Calculated properties

When Cs₂CuCl₄ (Pnma, #62) is calculated with B3LYP, the energy of formation is -1.60 eV/atom.